| Crystal | Symmetry | Case | Method | Remark | ⁶³Cu A-tensor eigenvalue with the smallest absolute value [MHz] | ⁶³Cu principal hyperfine coupling constant (intermediate in magnitude) [MHz] | Largest-magnitude principal value of the ⁶³Cu hyperfine tensor [MHz] | Core-electron part A1c of the ⁶³Cu contact hyperfine coupling [MHz] |
|---|---|---|---|---|---|---|---|---|
| alpha-quartz SiO2 | - | Cu–C defect pair (Cu_i–C_O), charge +1, spin 1, about C1 symmetry, nucleus: Cu with 1 C at 1.90 Å and 3 O at 2.05 to 2.11 Å, part of the defect, 1.9 Å from the atom with the most spin | HSE06 hybrid DFT | transition-metal guests' couplings missed their lab check; the ground state is unsure; much of the isotropic part may be the PAW potential's error; the orbital term is left out, and may be large | 77.3 | 193 | 406 | -59.2 |
| ordered Hf0.5Zr0.5O2 | Pc | Cu replacing Hf (CuHf), polar orthorhombic phase, Hf and Zr in alternate (001) planes, charge -2, spin 1/2, about C1 symmetry, nucleus: Cu with 5 O at 1.99 to 2.21 Å, part of the defect and with the most spin | HSE06 hybrid DFT | transition-metal guests' couplings missed their lab check; much of the isotropic part may be the PAW potential's error; the orbital term is left out, and may be large | -3.39 | 23.9 | -880 | -245 |